When face-centered cubic Rh (1 1 1) (sites: 1) is calculated with RPA, on RPBE's structures, the E_ads(S) from the RPA is -2.21 eV.
When the (11-20) surface of Rh3Cu2Sb in P-3m1 (sites: 1) is calculated with RPA, on RPBE's structures, the E_ads(S) from the RPA is -1.80 eV.
We ran RPA, on RPBE's structures on Ta4MoC4 (0 0 1) in I4/m (sites: 1) and found that its E_ads(S) from the RPA is -3.12 eV.
We ran RPA, on RPBE's structures on the (10-11) surface of ZrNiZn4 in R3m (sites: 1) and found that its E_ads(S) from the RPA is -1.73 eV.
When Rh3Tl2S2 (0001) in R-3m (sites: 1) is calculated with RPA, on RPBE's structures, the E_ads(S) from the RPA is -1.35 eV.
When the (010) surface of Fe2Ir in Cmcm (sites: 1) is calculated with RPA, on RPBE's structures, the E_ads(S) from the RPA is -1.62 eV.